r2SCAN meta-GGA gives (Y, P) co-doped monoclinic Hf0.5Zr0.5O2 (P21/c) with 6.25% Y and 6.25% P on the cation sites (fully relaxed Hf14Zr14Y2P2O64 supercell, one special quasi-random structure) an average low-frequency dielectric constant at constant strain of 18.6, a smallest eigenvalue of the static ε_r tensor at zero strain change of 15.7, an intermediate principal clamped static permittivity ε^S of 18.0 and a maximum principal value of the clamped static dielectric tensor (constant strain) of 22.1. PBEsol on rescaled r²SCAN geometries predicts that a free-standing 1.07 nm diameter [0001] nanowire of Ti (space group P63/mmc) (24 atoms per repeat) (remark: this method missed its lab check on elements' work functions) has a work function Φ of 3.40 eV. HSE06 hybrid DFT predicts that Al on Hf's site next to interstitial Li in monoclinic HfO2 (space group P21/c) (charge +1, spin 1/2, about C1 symmetry, nucleus: Hf with 7 O at 2.05 to 2.23 Å, 2.2 Å from the atom with the most spin) (remark: the isotropic part lacks core polarization) has a hafnium-177 hyperfine interaction tensor eigenvalue closest to zero of -21.9 MHz, a hafnium-177 hyperfine interaction tensor eigenvalue with the middle absolute value of -24.0 MHz and a ¹⁷⁷Hf A-tensor eigenvalue of largest magnitude of -25.2 MHz. r²SCAN ΔSCF on r²SCAN+rVV10 geometries predicts that a C atom (bonded to 3 H and Al, and to Al of the surface; one of 2 alike) of intact adsorbed AlMe2(OiPr) on clean α-Al2O3(0001) (adsorbate coverage of 0.73 per nm²) (remark: not checked against measurements; at best metastable, as a reacted form is lower) has a C 1s CLS (reference: C bonded to 3 H and Al in AlMe2(OiPr) gas) of -0.07 eV.